Computed values

Task: estimate the MACE-MPA-0 (machine-learned potential) result for GaVO$_2$ in R-3m (remark: doubtful: it relaxed to a cell whose proportions differ from the given one's by over 8%).
Answer: elastic constant C44 45.52 GPa, Poisson's ratio (Hill average) 0.239, longitudinal speed of sound in a polycrystal 5.653 km/s, transverse speed of sound in a polycrystal 3.309 km/s and elastic Debye temperature 469.0 K

Task: estimate the PET-OMat-S (machine-learned potential) result for Cu$_2$Ni$_3$Ru in P3m1.
Answer: elastic constant C44 71.61 GPa, Poisson's ratio (Hill average) 0.310, longitudinal speed of sound in a polycrystal 5.641 km/s, transverse speed of sound in a polycrystal 2.961 km/s and elastic Debye temperature 433.4 K